First-principles data

Compound; Symmetry; Theory; Bulk modulus K [GPa]
Cu3AuPd6; C2, No. 5; SevenNet-l3i5 (machine-learned potential); 152